Calculated properties

## Sr₂Pd₃ZnSi₄ in #115
WC results
formation energy per atom: -0.66 eV per atom

## Ti₂Ni₂InSb in #122
GGA-PBEsol results
formation energy per atom: -0.52 eV per atom

## HfPt₂S₃Se₃ in #8, two-dimensional crystal, 1-layer-thick film
vdW-DF-C09 results
remark: doubtful: it includes the strain energy of another functional's geometry
formation energy per atom: -0.64 eV per atom

## NiZnAs in #129
SevenNet-l3i5 (machine-learned potential) results
formation energy per atom: -0.22 eV per atom

## Zr4Si5Ge3 in Cm
GGA-PBEsol results
formation energy per atom: -0.72 eV per atom

## Ti₈Co₆PdPt in #10
HSE results
remark: doubtful: it includes the strain energy of another functional's geometry
formation energy per atom: -0.57 eV per atom

## Ti₃V in #63
LDA results
remark: doubtful: it includes the strain energy of another functional's geometry
formation energy per atom: 0.09 eV per atom

## Sr₄Ti₄O₁₁ in #25
r²SCAN results
formation energy per atom: -3.32 eV per atom

## IrPt₃Sb₈ in #148
N12 results
formation energy per atom: -0.44 eV per atom

## antiperovskite Ca₃SnO in #221
PBEsol+D3(BJ) results
remark: doubtful: it includes the strain energy of another functional's geometry
formation energy per atom: -1.79 eV per atom

## MgAg₈In₂ in #12
r²SCAN results
formation energy per atom: -0.07 eV per atom

## Ba₂NiB₂O₆ in #12
r²SCAN results
formation energy per atom: -2.67 eV per atom

## BaSr₂V₃O₉ in #164
r2SCAN+D3(BJ) results
remark: doubtful: it includes the strain energy of another functional's geometry
formation energy per atom: -3.04 eV per atom

## Sc₂SbTe in #160
GGA-PBEsol results
formation energy per atom: -1.07 eV per atom

## Hf3Zr3Zn2O2 in Cm
MACE-MPA-0 (machine-learned potential) results
formation energy per atom: -1.22 eV per atom

## Be₂Zn₂Te₃S in #8
PET-MAD-S 1.6 (machine-learned potential) results
formation energy per atom: -0.58 eV per atom

## NiAg₃Cu₂Al₈ in #6
GGA-PBEsol results
formation energy per atom: -0.12 eV per atom

## Ti12Zn3Sn in Im-3m
GGA-PBEsol results
formation energy per atom: -0.18 eV per atom

## LaRuIrAsP in C2221
OFR2 results
remark: doubtful: it includes the strain energy of another functional's geometry
formation energy per atom: -0.92 eV per atom

## BaSrCaRuO6 in F-43m
GGA-PBEsol results
remark: not the ground state
formation energy per atom: -2.25 eV per atom

## BaZnTiSe₄ in #125
BEEF-vdW results
remark: doubtful: it includes the strain energy of another functional's geometry
formation energy per atom: -1.29 eV per atom

## PuPt₂Si₂ in #129
GGA-PBEsol results
remark: not the ground state
formation energy per atom: -0.99 eV per atom

## GeSi₅ in #31
MS0 results
remark: doubtful: it includes the strain energy of another functional's geometry
formation energy per atom: 0.01 eV per atom

## MgSn₇O₈ in #38
rev-vdW-DF2 results
formation energy per atom: -1.57 eV per atom

## Sc2Ni3Ge in P63/mmc
r²SCAN results
formation energy per atom: -0.67 eV per atom

## YAlNb₂O₈ in #5
GGA-PBEsol results
formation energy per atom: -3.03 eV per atom

## MoZr₂N₃ in #11
rMS-RPBEl results
formation energy per atom: -1.10 eV per atom

## WPt₄ in #87
r2SCAN+D3(BJ)-ATM+SOC results
remark: doubtful: it includes the strain energy of another functional's geometry
formation energy per atom: -0.24 eV per atom

## HfSe₄ in #124
r²SCAN results
formation energy per atom: -0.86 eV per atom

## MgYAgAu in #139
LDA results
formation energy per atom: -0.53 eV per atom

## Hf₃Zr₂S₄Se₆ in #8
r2SCAN+D3(BJ)+SOC results
remark: doubtful: it includes the strain energy of another functional's geometry
formation energy per atom: -1.69 eV per atom

## Co₃Pd₂Ni₃ in #160
r2SCAN+rVV10 results
remark: doubtful: it includes the strain energy of another functional's geometry
formation energy per atom: 0.08 eV per atom